methylated amorphous SiO2 (a model of SiOCH), with 2.8 Si-CH3 and 1.4 OH per nm², carrying the product of O-H* + Ru(EtCp)2 → O-Ru(EtCp)* + EtCpH, H2 adsorbed, lateral cell area: 1.45 nm² by rev-vdW-DF2//r²SCAN+rVV10 (remark: not checked against measurements; one patch of a glass that a learned potential made; the precursor's own reaction is doubtful; the slab may have a lower form) => molecular adsorption energy (negative if bound) -0.43 eV